Crystal	Space group	Case	Theory	Remark	Result
cleavage of the Al–N bond by aqueous HF2⁻ in the Al(NH2)2(NH3)-NHAl(NH2)2(NH3) cluster model of AlN	-	3 further explicit waters, etchant at 1 mol/L, a path on which the metal first binds the new group	PBE0-D3(BJ)/SMD//B3LYP-D4	this method missed its lab check; includes the metal's uptake of water; the metal may hold too few waters; forms with a further bridge, which can be much lower, were left out	G(reactant complex) − G(separated reactants) at 25 °C -188.5 kJ/mol; Gibbs energy of activation Δ‡G for TS1 measured from the isolated reactants (formation of the Al-F bond, 25 °C) -150.7 kJ/mol; relative free energy of the pre-cleavage intermediate carrying a new non-aqua ligand on the metal (25 °C, sum of isolated reactants set to zero) -189.1 kJ/mol; Gibbs free energy change ΔG on going from the separated reactants to the second TS (Al–N scission) at 25 °C -142.2 kJ/mol; G(product complex) − G(separated reactants) at 25 °C -207.1 kJ/mol
pristine tungsten (110) substrate	-	C atom (bonded to H and 2 C, and to 2 W of the surface; one of 3 alike) of intact adsorbed HfCp(NMe2)3, coverage 0.88 per nm²	r²SCAN+rVV10	partly dissociated, with a bond stretched by over 18%	carbon–hydrogen bond length 1.09 angstrom; d_min(C–C) 1.49 angstrom; longest C–C bond length 1.51 angstrom; shortest C(adsorbate)–W(surface) bond length 2.34 angstrom; max. C-W bond length (adsorbate-substrate) 2.47 angstrom; height relative to the topmost heavy atom of the surface before adsorption 2.0 angstrom
cubic BP	F-43m	(100)-oriented surface, 18.1 Å slab, relaxed in the 1×1 cell, cut between atomic planes 1.13 Å apart, with P outermost on one side and B on the other, on the side cut with P outermost, for the B atom 1.12 Å below the outermost atom	r2SCAN	may depend on the slab's thickness	outward relaxation relative to the bulk-terminated position -0.01 angstrom; lateral displacement relative to the bulk-terminated position 0.00 angstrom; q_Bader 0.54 e; nearest B–P separation 1.96 angstrom
Ge(100)-(2×1), with one Cl on each dimer atom	-	etch step (*Ge)GeCl3 + Br(g) → *Ge• + GeBrCl3(g) (Br• breaking the last Ge-Ge back bond; once the site has reacted with 2 Cl2), 1.28 nm² cell	transition-state theory on rev-vdW-DF2//r²SCAN+rVV10	r2SCAN+rVV10 missed its lab check on barriers; includes the strain of a crowded layer; semilocal DFT tends to lower or remove radicals' barriers	log10 k_ads→TS (s⁻¹) at 25 °C, adsorbed state as reactant 7.5; log10 k_ads→TS (s⁻¹) at 250 °C, adsorbed state as reactant 9.6; log10 k_ads→TS (s⁻¹) at 600 °C, adsorbed state as reactant 10.8
Si vacancy defect near the (001) Si/HfO2 interface	-	3.0 Å into the Si from interface 2, the lower (001) face of Si against HfO2, at a site bonded to 4 Si	HSE06	one site in one model	total spin magnetic moment (q = +2) 0.00 Bohr magnetons; R_min(Si-Si) across the vacancy (charge +2) 2.58 angstrom
hexagonal AlN (layered, basal planes fixed flat) with site occupancies of 2.08% Ca (cation) and 2.08% O (anion)	-	stress-free, one quasi-random Al47CaN47O cell	LDA	not checked against measurements	energy relative to the wurtzite phase 176.5 meV per formula unit
amorphous 4:1:1 indium-gallium-zinc oxide	-	In atom (bonded to 6 O; to 5 O without the defect; 2.50 Å from the defect) at interstitial H (charge +1; as a hydroxyl; nearest metals In at 2.5 Å, In at 2.6 Å, In at 2.6 Å, In at 2.7 Å and Ga at 2.8 Å)	LAK on r²SCAN geometries	such values missed their lab check, which had only other elements; a learned potential made the glass	C_Q(¹¹⁵In) -317 MHz
aqueous conversion of [Cd(C2H3O2)2(H2O)3] (pentagonal bipyramidal, singlet, ligand bound by 4 carboxyl O) to [Cd(C2H3O2)2(H2O)4] (octahedral, singlet, ligand bound by 2 carboxyl O)	-	balanced by liquid water; ligand, in any protonation state: acetate	ωB97M-V/SMD//B3LYP-D4 with 12 explicit outer waters and a learned potential's vibrations	not checked against measurements; unsure by about 10 kJ/mol	change in standard Gibbs free energy at 25 °C 1.0 kJ/mol
the intermediate in the aqueous cleavage of the Ge-Ge bond of GeH-Ge at a corner of a ten-atom cage cut from germanium and capped with H, as on a (111) face (a cluster model of germanium) by water	-	3 further explicit waters, in pure water, direct path with no adduct; at this point: with the bond broken and a new group on the center	B3LYP-D4/C-PCM	-	interatomic distance r(Ge-Ge) for the bond to the departing group 3.420 angstrom; new-bond length d(Ge–O) 2.272 angstrom; ∠(new ligand–central atom–leaving group) 166 degrees
cubic AlGa7As8	F-43m	Ru_i defect, an ordered alloy	r²SCAN with HSE06 band edges	a lower state may be missing; a charge may not be stable	highest stable charge state 2 e
gas-phase SiH2Cl2 activation by Ir(CH2CHCH2)(CO)2 through oxidative addition to yield Ir(CH2CHCH2)(SiH2Cl)Cl(CO)2	-	-	PBE0-D3(BJ)//ωB97X-D3(BJ)	the same calculation in ωB97M-V missed its lab check on transition metals' reaction enthalpies; the path may end in a higher isomer of the product	H(products) − H(reactants) at 298 K -38.7 kJ/mol
alpha-Al2O3	R-3c	Hf on Al's site next to interstitial H, in its lowest form at each charge	HSE06	the pair may not be bound; not checked against measurements	minimum eigenvalue of the elastic dipole tensor P(q = +2), electron chemical potential at the VBM (positive for a defect that expands the host) 14.0 eV; intermediate principal value of the elastic dipole tensor (positive = expansive) for charge state +2, Fermi level at the VBM 20.9 eV; most positive principal value of the elastic dipole tensor for charge state +2, Fermi level pinned at the VBM (positive for an expansive defect) 43.1 eV
pristine β-Si3N4(0001)	-	F atom (bonded to C, and to Si of the surface) of intact adsorbed CHF3, coverage 0.67 per nm²	r²SCAN ΔSCF on r²SCAN+rVV10 geometries	its lab check passed, but had no case like this; the surface is metastable, as it has a lower form; at best metastable, as a reacted form is lower; less sure, as electrons probably drifted into a level that the hole pulls down	EB(F 1s) (adsorbate-free surface E_vac = 0, calibrated to one experimental line) 693.99 eV
diamond (Fd-3m) with Tl on 1.56% of the C sites (2.8×10²¹ cm⁻³)	-	periodic array of neutral dopants, at the undoped r2SCAN lattice, no spin-orbit coupling	r2SCAN	not checked against measurements; one dopant per cell can't show mixed charge states	number of free charge carriers in the host bands per impurity atom 0.00
reaction of SiH2IOCH3 with CH3OH to form SiH2(OCH3)2 and HI in the gas phase	-	-	transition-state theory with Eckart tunneling on ωB97M-V//ωB97X-D3(BJ)	this method missed its lab check on rates	log₁₀ of the rate coefficient in cm³ molecule⁻¹ s⁻¹ at 100 °C in the high-pressure limit -20.4; log₁₀ of the rate coefficient in cm³ molecule⁻¹ s⁻¹ at 200 °C in the high-pressure limit -19.3; log₁₀ of the rate coefficient in cm³ molecule⁻¹ s⁻¹ at 300 °C in the high-pressure limit -18.5; log₁₀ of the rate coefficient in cm³ molecule⁻¹ s⁻¹ at 400 °C in the high-pressure limit -17.9
the reaction SiH3SiH* → SiH3* + SiH* on Co/Si-terminated CoSi2(110)	-	-	optB88-vdW//rev-vdW-DF2	not checked against measurements	reaction energy for separately adsorbed reactants and products -0.13 eV
cubic AlSc	Pm-3m	vacancy-assisted Os migration, starting from Os on Sc's site and a vacancy of Sc, whose lowest pair has Os moved to Al's site	PBEsol on r²SCAN geometries	not checked against measurements; the host rearranges differently round the pair and the lone vacancy	impurity–vacancy binding energy (positive if attractive) 0.69 eV
AlCl2(H2O)-NH2 dissolved in water	-	before any attack on the bond shown by the dash	B3LYP-D4/C-PCM	-	Al(central)–N(leaving) bond length 1.938 angstrom
reaction Ni(dmap)2(g) + CH3CH(CH3)OH(g) → Ni(s) + CH3C(CH3)O(g) + 2 HCN(g) + 2 CO(g) + 6 CH4(g)	-	dmap: 1-dimethylamino-2-propoxide	RPBE//rev-vdW-DF2	this method missed its lab check, putting depositions too far uphill	ZPE-uncorrected reaction energy (electronic energies only) -0.15 eV; Gibbs free energy of reaction at 200 °C and 1 bar partial pressure of each gas -8.00 eV; Gibbs free energy of reaction at 300 °C and 1 bar partial pressure of each gas -9.45 eV; Gibbs free energy of reaction at 400 °C and 1 bar partial pressure of each gas -10.88 eV
non-crystalline In-Zn oxide of metal composition In:Zn = 5:1	-	In atom (bonded to 5 O; 3.23 Å from the defect) at two interstitial H from a split H2 (charge 0; as one H on metal and a hydroxyl; the metals nearest to either H are In at 1.8 Å, Zn at 2.3 Å, In at 2.6 Å, In at 2.8 Å and In at 3.2 Å)	LAK on r²SCAN geometries	such values missed their lab check, which had only other elements; a learned potential made the glass	C_Q(¹¹⁵In) 208 MHz
amorphous HfO2/amorphous Al2O3 heterostructure	-	O atom (bonded to 3 Al at 1.76 to 1.79 Å; 4.6 Å from the defect's centre; 3.4 Å into the amorphous Al2O3 from the interface) at an O vacancy (charge 0; 5.1 Å into the amorphous Al2O3 from the interface) in a stack	r²SCAN ΔSCF on HSE06 geometries	atoms' shifts narrowly missed their lab check; one small model of the interface	O 1s core-electron binding energy shift (ΔCEBE), zeroed at the interior average of the amorphous Al2O3 film without the defect -0.19 eV
F-43m AlAs host with zinc incorporated at 3.12% of the aluminum lattice positions (6.8×10²⁰ cm⁻³)	-	periodic array of neutral dopants, at the undoped r2SCAN lattice, no spin-orbit coupling	HSE06 on r²SCAN geometries	not checked against measurements	p/NA 1; theoretical forbidden energy gap of the dopant-free host 2.086 eV
BN	F-43m	C on N's site next to S on N's site, charge 0, Cs symmetry, atom: the defect's C, with 4 B as neighbours	PBEsol at r²SCAN's lattice	-	Einstein wavenumber ν̃_E in the stiffest direction with the remaining atoms held fixed 1015 cm-1
gas-phase protolysis Rh(cod)Cp + HBr → Rh(cod)Br + CpH	-	cod: 1,5-cyclooctadiene	ωB97M-V//ωB97X-D3(BJ)	this method missed its lab check on activation energies; the saddle lies below the separated products	ΔH‡(298 K) relative to separated reactants on the singlet surface 60.0 kJ/mol